Calculations on YBi2IrO8 [Cmmm] with hybrid DFT (HSE06) yield a sizes of the largest moments within atomic spheres (Ir) of 0.90 μB and a sizes of the largest moments within atomic spheres (O) of 0.18 μB.
Calculations on BaCaSb [P4/nmm] with hybrid DFT (HSE06) yield a sizes of the largest moments within atomic spheres (Ca) of 0.18 μB and a sizes of the largest moments within atomic spheres (Ba) of 0.16 μB.